Compound; Space group; Case; Functional; Least direct gap by G0W0 from r2SCAN [eV]; Excess of the least direct gap over the band gap by G0W0 from r2SCAN [eV]
tetragonal K2HgSnSe4; I-42m, No. 121; start: r²SCAN; G0W0@r2SCAN; 2.89; 0.03
orthorhombic Ca5Ga6O14; Cmc21, No. 36; start: r²SCAN; G0W0@r2SCAN; 5.82; 0.00